DFT results

Sn6TeSe5 [C2/m] by r²SCAN+rVV10 → fraction of incident sunlight absorbed by an opaque specimen 39 %, daylight transmittance of a 10 nm film 9 %, energy width ΔE of the hyperbolic window 0.00 eV, average interband contribution to Im(ε) in the 800–2500 nm range 25
InSbTe3 [P2_1/m] by r²SCAN+rVV10 → fraction of incident sunlight absorbed by an opaque specimen 49 %, daylight transmittance of a 10 nm film 18 %, energy width ΔE of the hyperbolic window 0.00 eV, average interband contribution to Im(ε) in the 800–2500 nm range 12
LiSr2Ge3 [Fmmm] by DFT (r2SCAN) → fraction of incident sunlight absorbed by an opaque specimen 61 %, daylight transmittance of a 10 nm film 33 %, energy width ΔE of the hyperbolic window 0.00 eV, average interband contribution to Im(ε) in the 800–2500 nm range 11
Sc2NiAs2 [P6_3mc] by DFT (r2SCAN) → fraction of incident sunlight absorbed by an opaque specimen 51 %, daylight transmittance of a 10 nm film 30 %, energy width ΔE of the hyperbolic window 0.00 eV, average interband contribution to Im(ε) in the 800–2500 nm range 20
Ba2GaGeAs [Pmmn] by r²SCAN+rVV10 → fraction of incident sunlight absorbed by an opaque specimen 62 %, daylight transmittance of a 10 nm film 35 %, energy width ΔE of the hyperbolic window 0.00 eV, average interband contribution to Im(ε) in the 800–2500 nm range 13
MgZrPd2Bi2 [I-42d] by DFT (r2SCAN) → fraction of incident sunlight absorbed by an opaque specimen 51 %, daylight transmittance of a 10 nm film 21 %, energy width ΔE of the hyperbolic window 0.00 eV, average interband contribution to Im(ε) in the 800–2500 nm range 14
SbSe [P-3m1] by r²SCAN+rVV10 → fraction of incident sunlight absorbed by an opaque specimen 45 %, daylight transmittance of a 10 nm film 11 %, energy width ΔE of the hyperbolic window 0.00 eV, average interband contribution to Im(ε) in the 800–2500 nm range 15
YSbAs2 [Pm] by r²SCAN+rVV10 → fraction of incident sunlight absorbed by an opaque specimen 47 %, daylight transmittance of a 10 nm film 16 %, energy width ΔE of the hyperbolic window 0.00 eV, average interband contribution to Im(ε) in the 800–2500 nm range 19
CoTaTe2 [P2_1/c] by r²SCAN+rVV10 → fraction of incident sunlight absorbed by an opaque specimen 56 %, daylight transmittance of a 10 nm film 32 %, energy width ΔE of the hyperbolic window 0.00 eV, average interband contribution to Im(ε) in the 800–2500 nm range 19
BaAl2Si2 [Pnma] by DFT (r2SCAN) → fraction of incident sunlight absorbed by an opaque specimen 53 %, daylight transmittance of a 10 nm film 15 %, energy width ΔE of the hyperbolic window 0.00 eV, average interband contribution to Im(ε) in the 800–2500 nm range 4.4
RbHgSb [P6_3/mmc] by r²SCAN+rVV10 → fraction of incident sunlight absorbed by an opaque specimen 65 %, daylight transmittance of a 10 nm film 31 %, energy width ΔE of the hyperbolic window 0.00 eV, average interband contribution to Im(ε) in the 800–2500 nm range 7.8
BaCaAs [I4/mmm] by r²SCAN+rVV10 → fraction of incident sunlight absorbed by an opaque specimen 70 %, daylight transmittance of a 10 nm film 54 %, energy width ΔE of the hyperbolic window 0.09 eV, average interband contribution to Im(ε) in the 800–2500 nm range 4.0
Co2O(PO4) [I41/amd] by r²SCAN+U → fraction of incident sunlight absorbed by an opaque specimen 80 %, daylight transmittance of a 10 nm film 92 %, energy width ΔE of the hyperbolic window 0.21 eV, average interband contribution to Im(ε) in the 800–2500 nm range 5.6
C2H12FeN10O6 [P-1] by r²SCAN+rVV10 → fraction of incident sunlight absorbed by an opaque specimen 88 %, daylight transmittance of a 10 nm film 94 %, energy width ΔE of the hyperbolic window 0.53 eV, average interband contribution to Im(ε) in the 800–2500 nm range 0.08
WMo2Al8 [C2/m] by DFT (r2SCAN) → fraction of incident sunlight absorbed by an opaque specimen 51 %, daylight transmittance of a 10 nm film 18 %, energy width ΔE of the hyperbolic window 0.00 eV, average interband contribution to Im(ε) in the 800–2500 nm range 8.9
BaSn2Bi2 [R-3m] by r²SCAN+rVV10 → fraction of incident sunlight absorbed by an opaque specimen 43 %, daylight transmittance of a 10 nm film 11 %, energy width ΔE of the hyperbolic window 0.00 eV, average interband contribution to Im(ε) in the 800–2500 nm range 21